Computed values

r2SCAN + SOC run on DyCu4In in F-43m, electrons (remark: The undoped crystal's own electrons and holes change the coefficient by 10 μV/K or more up to 10²⁰ per cm³ at 300 K, up to 10²⁰ at 600 K and up to 10²⁰ at 900 K, and the second set's often at heavier doping and lower temperature too. Those values, of which some even have their sign reversed, hang on the overlap, and on giving electrons and holes the same relaxation time. r2SCAN can close a real gap. In the DFT code and without spin-orbit coupling, HSE06 gives these bands no gap) finished: S (900 K, doping 1e+18 cm⁻³) = 10 μV K⁻¹, S (900 K, doping 1e+19 cm⁻³) = 7 μV K⁻¹, S (900 K, doping 1e+20 cm⁻³) = -15 μV K⁻¹, S (900 K, doping 1e+21 cm⁻³) = -74 μV K⁻¹